Computed values

crystal & space group & system & theory & remark & result & measured \\
\hline
HfN$_4$Si$_2$ & R3m, #160 & -3% (11$\bar{2}$0) biaxial strain, out-of-plane dimension fixed & MACE-MPA-0 (machine-learned potential) & - & energy relative to the unstrained cell 20.85 meV/atom; mean in-plane stress, positive in tension -11.47 GPa & - \\
intermetallic Pt$_2$TiCu$_9$ & P4/mmm, #123 & at the lattice parameters of Pt$_2$NiCu$_9$ & DFT (PBEsol) & - & density of states within about 0.4 eV of the Fermi level 0.593 states/eV per atom & - \\
ordered Si$_{0.5}$Ge$_{0.5}$ & Pmma, #51 & uniaxial strain ∥ [001]: -2.4% & GW (G0W0 from PBE) & - & computed smallest direct gap 0.870 eV & - \\
1T-ferrous chloride & P$\bar{3}$m1, #164 & (0001) in-plane biaxial strain of -1% & rev-vdW-DF2 & - & computed band gap 0.00 eV & - \\
ordered Hf$_{0.5}$Zr$_{0.5}$O$_2$ & Pmmn, #59 & - & DFT (PBE) & - & energy of formation -3.47 eV per atom & - \\
ordered HgS$_{0.2}$Te$_{0.8}$ & R3m, #160 & - & Stillinger-Weber (force field) & - & elastic constant C44 13.98 GPa; Poisson's ratio (Hill average) 0.349; longitudinal speed of sound in a polycrystal 2.886 km/s; transverse speed of sound in a polycrystal 1.391 km/s; elastic Debye temperature 147.0 K & - \\
In & Im-3m & - & DFT (PBEsol) & - & density 7.394 g/cm³; mean distance to the nearest neighbour 3.224 Å; lattice constant a 3.722 Å; mean distance from the In site to its 8 nearest neighbours 3.224 Å & In (distorted ccp, I4/mmm): density = 7.31 g/cm³ \\
ordered CdS$_{0.8}$Te$_{0.2}$ & R3m, #160 & uniaxial strain ∥ [0001]: +1.5% & DFT (PBEsol) & - & volume 26.7 Å³ per atom & - \\
MgZn7O8 & R3m & -1.5% biaxial strain in the (10-10) plane, other dimensions held & DFT (PBE) & - & hole mass (harmonic mean over directions) 0.537 m_e; energy relative to the unstrained cell 5.538 meV/atom; mean in-plane stress, positive in tension -4.607 GPa & - \\
Pb$_3$SeTe$_2$ & P$\bar{3}$m1, #164 & - & MS2 & doubtful: it includes the strain energy of another functional's geometry & energy of formation -0.41 eV per atom & - \\
beryllium cadmium zinc selenide (BeCd$_2$ZnSe$_4$) & Pm, #6 & - & MACE-MPA-0 (machine-learned potential) & without LO-TO splitting & top optical phonon 455 cm⁻¹ & - \\
lithium scandate & I4$_1$/amd, #141 & - & vdW-DF & - & energy of formation -3.26 eV per atom & - \\